Crystal; Space group; Theory; Volume [Å³/atom]
Sc3Sn; Pm-3m; GGA-PBEsol; 22
C14H18Br2At2N2; P-1; PET-MAD-S 1.6 (machine-learned potential); 14